Calculated properties

Compound; Space group; System; measured; Theory; Remark; Result
Ba3AlN3; P6_3/m; neutral barium vacancy defect, 42-atom cell, from the pure elements; -; vdW-DF-cx; doubtful: it includes the strain energy of another functional's geometry; E_form 4.90 eV
TiCoGe; Pnma; Ga substituting for Ge, 1 in 8; -; rev-vdW-DF2; doubtful: it includes the strain energy of another functional's geometry; substitution energy E_sub 0.56 eV
Rb2NaRuF6; Fm-3m; neutral F vacancy, 30-atom cell, from the pure elements; -; LDA; doubtful: it includes the strain energy of another functional's geometry; E_form 5.62 eV
RbAlO2(110) surface; I-42d; 11.9 Å film; -; r2SCAN+D3(BJ)-ATM; -; E_vac − E_VBM 4.91 eV
Ti2TaRu4Al; P4/mmm; -; -; r²SCAN; -; "lattice parameter a 4.344 angstrom; lattice parameter c 6.143 angstrom"
Cu; R-3m; (10-11) surface, 10.8 Å film; bulk Cu (phase not stated): band gap = 0 eV (a metal, no gap); HSEsol; -; calculated band-gap energy 0.00 eV
SnGe3Se3Te; Amm2; -; -; r²SCAN; -; cell volume per atom 25.2 Å³ per atom
Ni3Cu7(010) surface; C2/m; 7.1 Å film; -; r²SCAN; -; "average nearest-neighbor distance 2.444 angstrom; slab thickness between the outermost nuclei 5.300 angstrom; smallest interatomic separation 2.408 angstrom"